Computed values

PtTe [R-3m], +2.4% uniaxial strain along [1-100]
functional: rVV10
density of states within about 0.2 eV of the Fermi level: 0.519 states/eV per atom
mean Fermi velocity: 7.276 10⁵ m/s
energy relative to the unstrained cell: 3.369 meV/atom
uniaxial stress, positive in tension: 1.837 GPa